Computed values

the reaction CF2O* → CFO* + F* on Ir(100) was studied in harmonic transition-state theory on rev-vdW-DF2 (remark: this method missed its lab check on barriers), where its log10 of the forward rate constant in s⁻¹ (200 °C) equals 11.8, its log10 of the forward rate constant in s⁻¹ (300 °C) equals 11.9, its log10 of the forward rate constant in s⁻¹ (400 °C) equals 12.0, its log10 of the backward rate constant in s⁻¹ (300 °C, per site at unit coverages) equals 4.0 and its log10 of the reaction probability per collision from the gas (300 °C) equals -0.1. Within harmonic transition-state theory on r2SCAN+rVV10//rev-vdW-DF2, the reaction AlCpCl* → AlCl* + (Cp)* on Al/Cu-terminated θ-CuAl2(101) (remark: the same calculation in rev-vdW-DF2 missed its lab check on barriers) is found to have a log10 of the forward rate constant in s⁻¹ (200 °C) of 8.6, a log10 of the forward rate constant in s⁻¹ (300 °C) of 9.3, a log10 of the forward rate constant in s⁻¹ (400 °C) of 9.7 and a log10 of the backward rate constant in s⁻¹ (300 °C, per site at unit coverages) of 8.8. Within harmonic transition-state theory on r2SCAN+rVV10//rev-vdW-DF2, the reaction HCOOH* → HCOO* + H* on Rh(111) precovered with 1.3 hfac per nm² (1.57 nm² cell, hfac: hexafluoroacetylacetonate) (remark: the same calculation in rev-vdW-DF2 missed its lab check on clean surfaces' barriers; the slab's lower magnetic state isn't used) is found to have a log10 of the forward rate constant in s⁻¹ (200 °C) of 9.8, a log10 of the forward rate constant in s⁻¹ (300 °C) of 10.4, a log10 of the forward rate constant in s⁻¹ (400 °C) of 10.8 and a log10 of the backward rate constant in s⁻¹ (300 °C, per site at unit coverages) of 3.9. Within harmonic transition-state theory on RPBE//rev-vdW-DF2, Hf(HCl)(NH)Cl2(ads) → Hf(NH)Cl2(ads) + HCl(ads) on mixed-terminated (Hf/N) HfN(100) (remark: freeing the products takes more than this barrier; a reactant or product has no intact minimum; further bonds break past the saddle) is found to have a log10 of the forward rate constant in s⁻¹ (200 °C) of 12.5, a log10 of the forward rate constant in s⁻¹ (300 °C) of 12.6 and a log10 of the forward rate constant in s⁻¹ (400 °C) of 12.6. Within harmonic transition-state theory on rev-vdW-DF2, the reaction RuO(EtCp)* → RuO* + (EtCp)* on Ru(10-11) (remark: this method missed its lab check on barriers; DFT didn't follow the whole path) is found to have a log10 of the forward rate constant in s⁻¹ (200 °C) of -0.3, a log10 of the forward rate constant in s⁻¹ (300 °C) of 1.9, a log10 of the forward rate constant in s⁻¹ (400 °C) of 3.3 and a log10 of the backward rate constant in s⁻¹ (300 °C, per site at unit coverages) of -1.3. bond cleavage in Al(CH3)2Cl* yielding Al(CH3)2* and Cl* on the Al/Ni-terminated (110) facet of NiAl decorated with Ni adatoms at 22.4 nm⁻² (0.94 nm² cell) was studied in harmonic transition-state theory on rev-vdW-DF2 (remark: this method missed its lab check on clean surfaces' barriers; the surface itself rearranges; the program warned about an electronic state; the layer rearranges into a higher form than its reference, and a lower one may exist), where its log10 of the forward rate constant in s⁻¹ (200 °C) equals 8.9, its log10 of the forward rate constant in s⁻¹ (300 °C) equals 9.7 and its log10 of the forward rate constant in s⁻¹ (400 °C) equals 10.2. Within harmonic transition-state theory on r2SCAN+rVV10//rev-vdW-DF2, the reaction HI* → H* + I* on Mo(110) precovered with 1.7 PhEt per nm² (1.75 nm² cell, PhEt: ethylbenzene) (remark: the same calculation in rev-vdW-DF2 missed its lab check on clean surfaces' barriers; the search may have missed a lower arrangement of the layer; the saddle is mainly another motion than the bond's breaking) is found to have a log10 of the forward rate constant in s⁻¹ (200 °C) of 12.3, a log10 of the forward rate constant in s⁻¹ (300 °C) of 12.3, a log10 of the forward rate constant in s⁻¹ (400 °C) of 12.3 and a log10 of the backward rate constant in s⁻¹ (300 °C, per site at unit coverages) of -11.0. Within harmonic transition-state theory on RPBE//rev-vdW-DF2, the reaction TiCpCl3* → Ti(cyclo[CCHCHCHCH])Cl3* + H* on Si-terminated C54-TiSi2(111) precovered with 17.6 Ti per nm² (1.36 nm² cell) (remark: the program warned about an electronic state; an adsorbed state may be short-lived; it may split as it lands; only an estimate, as no saddle converged; may be too fast, as any rise to the separated fragments isn't counted; further bonds break past the saddle) is found to have a log10 of the forward rate constant in s⁻¹ (200 °C) of 9.3, a log10 of the forward rate constant in s⁻¹ (300 °C) of 10.0 and a log10 of the forward rate constant in s⁻¹ (400 °C) of 10.5.